Crystal  Space group  Functional  E_f [eV atom⁻¹]
BaZrV2O8  P-3m1  BEEF-vdW  -2.93